First-principles data

trigonal Sc2CH2 (P-3m1) (+1% biaxial strain in the (0001) plane) was studied in HSE06, where its volume per atom equals 11 A^3/atom.